1. CdO [Fm-3m], Lu substituting for Cd, 25% Lu: DFT (LDA) density of states N(E) averaged over approximately EF ± 0.4 eV 0.117 states/eV per atom